Simulation summary

r²SCAN+U predicts that orthorhombic Bi12FeO20 in I222 has a hole mass (along c) of 5.8 m_e, a hole mass (along b) of 6.4 m_e and a hole mass (along a) of 33 m_e. r2SCAN predicts that cubic Ca3Ga3Sn2O12 in Ia-3d has a bulk modulus of 129 GPa. r2SCAN predicts that monoclinic FeNiPt in Cm has a calculated band gap with spin-orbit coupling of 0.00 eV. r2SCAN predicts that monoclinic Mg2AuZn in P21/m has a plasma frequency of 6.64 eV, a rms Fermi velocity of 10.3 ×10⁵ m/s, a resistivity times mean free path of 12.2 ×10⁻¹⁶ Ω m², a lowest plasma frequency of 5.88 eV, a highest plasma frequency of 7.83 eV and a resistivity times mean free path along best axis of 8.98 ×10⁻¹⁶ Ω m².